Simulation summary

MgCN2 (space group R-3m), +2.4% biaxial strain in (0001), no Poisson relaxation; BLYP; average electron effective mass: 0.91 m₀
Ta3Ni (space group Pm-3m), on the lattice of Mo3Ni; GGA-PBEsol; average DOS within approximately ±0.2 eV of the Fermi level: 1.056 states/eV per atom; Fermi-surface average of vF: 4.102 10⁵ m/s; largest local magnetic moment (spin contribution): 0.000 μB